Crystal	Symmetry	System	Theory	Remark	Result
AuEu6Pt2	No. 162	-	r2SCAN	-	DOS near E_F (about ±0.2 eV) 2.398 states/eV per atom; degree of spin polarisation around E_F 80.95 %; maximum atom-resolved spin moment 6.542 Bohr magnetons
Y3NiZn2Al3	P-62m	-1% uniaxial strain along [0001]	vdW-DF2	-	DOS near E_F (about ±0.2 eV) 0.692 states/eV per atom; strain energy per atom 0.280 meV/atom; uniaxial tensile stress (negative in compression) -0.433 GPa
ZrTi2Se6	C2/m	+2% biaxial strain in the (001) plane, other dimensions held	rev-vdW-DF2	-	DOS near E_F (about ±0.2 eV) 0.218 states/eV per atom; strain energy per atom 4.373 meV/atom; average in-plane stress (tensile positive) 1.512 GPa
MoS2Se4Sn2	No. 156	-	vdW-DF2	-	DOS near E_F (about ±0.2 eV) 0.483 states/eV per atom
CuGe3Sr	No. 107	lattice fixed to that of SrPdGe3	BEEF-vdW	-	DOS near E_F (about ±0.2 eV) 0.274 states/eV per atom
Zr5Co	Cmmm	-	r2SCAN	-	DOS near E_F (about ±0.2 eV) 1.184 states/eV per atom
ordered CoPdSb0.5As0.5	No. 99	-	HSE06	-	DOS near E_F (about ±0.2 eV) 0.139 states/eV per atom
HfNbO4	I-4m2	-	PBEsol	-	DOS near E_F (about ±0.2 eV) 0.809 states/eV per atom
Nb2Se6W	No. 12	-	rev-vdW-DF2	doubtful	DOS near E_F (about ±0.2 eV) 0.317 states/eV per atom
C2CrN2W3	No. 156	-	HSE06	-	DOS near E_F (about ±0.2 eV) 0.284 states/eV per atom
Ag3Al4Mg2Pd	No. 1	uniaxial [100] strain of +2.4%	SCAN	-	DOS near E_F (about ±0.2 eV) 0.283 states/eV per atom
OsTa3	No. 223	uniaxial [110] strain of +0.75%	HSE06	-	DOS near E_F (about ±0.2 eV) 0.452 states/eV per atom
Ti4CuAl	P4/mmm	+1.5% biaxial strain in the (110) plane	vdW-DF3-opt1	-	DOS near E_F (about ±0.2 eV) 0.949 states/eV per atom
B4N2PSb	No. 8	(100)-plane biaxial strain: -1%	rev-vdW-DF2	-	DOS near E_F (about ±0.2 eV) 0.121 states/eV per atom; average in-plane stress (tensile positive) -3.784 GPa
LiMoOP	No. 51	(100)-plane biaxial strain: +2.4%	PBEsol	-	DOS near E_F (about ±0.2 eV) 0.648 states/eV per atom; strain energy per atom 7.451 meV/atom; average in-plane stress (tensile positive) 3.599 GPa
Ga2La3Ni4	No. 12	+1.6% (100) biaxial strain, out-of-plane dimension fixed	PBEsol	doubtful: the average over energy may be far from the value at the Fermi level itself, and can even change the other way	DOS near E_F (about ±0.2 eV) 0.794 states/eV per atom
TaSn2S4Se2	C2/m	-	vdW-DF	-	DOS near E_F (about ±0.2 eV) 0.275 states/eV per atom
CoFeLa6Sn2	No. 107	uniaxial [100] strain of -1%	PBEsol	-	DOS near E_F (about ±0.2 eV) 0.678 states/eV per atom; strain energy per atom 0.770 meV/atom; uniaxial tensile stress (negative in compression) -0.839 GPa
FeGe2Mg6	No. 189	(11-20)-plane biaxial strain: -1.5%	HSE03	-	DOS near E_F (about ±0.2 eV) 0.284 states/eV per atom; degree of spin polarisation around E_F -20.52 %; maximum atom-resolved spin moment 3.116 Bohr magnetons
AgAu3In	No. 2	-	PBEsol	doubtful	DOS near E_F (about ±0.2 eV) 0.287 states/eV per atom
RhTa4	No. 87	-	r2SCAN	-	DOS near E_F (about ±0.2 eV) 0.651 states/eV per atom
As4BGa4Sb	No. 160	-	PBEsol	-	DOS near E_F (about ±0.2 eV) 0.062 states/eV per atom
MnPd4In5	P4/mmm	-	r2SCAN	-	DOS near E_F (about ±0.2 eV) 0.327 states/eV per atom; degree of spin polarisation around E_F -10.94 %; maximum atom-resolved spin moment 3.667 Bohr magnetons
Sc2TaC2	C2/c	-3% biaxial strain in the (001) plane	WC	-	DOS near E_F (about ±0.2 eV) 0.399 states/eV per atom
Sc6ZrTa	Pmm2	-	SOGGA11	-	DOS near E_F (about ±0.2 eV) 1.453 states/eV per atom
CCdCr2	No. 160	-	rMS-RPBEl	-	DOS near E_F (about ±0.2 eV) 0.719 states/eV per atom; average v_F 2.574 10⁵ m/s; degree of spin polarisation around E_F 37.77 %; maximum atom-resolved spin moment 1.373 Bohr magnetons
FeRh4AuGa2	P4/mmm	on the lattice of FeRh4CuGa2	PBEsol	-	DOS near E_F (about ±0.2 eV) 0.627 states/eV per atom; degree of spin polarisation around E_F -33.71 %; maximum atom-resolved spin moment 3.098 Bohr magnetons
CaNiGe2	Cmcm	-	BLYP	-	DOS near E_F (about ±0.2 eV) 0.459 states/eV per atom
Co4AgAl5	P4/mmm	-	PBEsol	-	DOS near E_F (about ±0.2 eV) 0.478 states/eV per atom; degree of spin polarisation around E_F 13.37 %; Voigt–Reuss–Hill shear modulus 79.41 GPa; modulus of elasticity (Hill average) 204.8 GPa; elastic constant C11 271.9 GPa; elastic constant C12 94.59 GPa
F3InNb	No. 221	-	LDA (VWN)	-	DOS near E_F (about ±0.2 eV) 1.275 states/eV per atom
Se4SnZr	-	sheet	PBEsol	-	DOS near E_F (about ±0.2 eV) 0.206 states/eV per atom
TiRh	P4/mmm	-	mBEEF	-	DOS near E_F (about ±0.2 eV) 1.087 states/eV per atom; average v_F 3.706 10⁵ m/s